Computed values

Q: What does HSE give for the (100) facet of Cs3AuGe4 (Pmmn) (10.7 Å film)?
A: The mean distance to the nearest neighbour is 2.912 Å, the distance between the film's outermost nuclei is 9.990 Å and the shortest distance between two atoms is 2.539 Å.